rhombohedral Mg$_{4}$Ti$_{2}$SiGeO$_{12}$ (R3) by SevenNet-l3i5+D3(BJ) (machine-learned potential) (remark: doubtful: the cell and its end members may not have kept one structure) → ΔE$_{mix}$ vs. R3 Mg$_{2}$TiGeO$_{6}$ and R3 Mg$_{2}$TiSiO$_{6}$ 3.267 meV per atom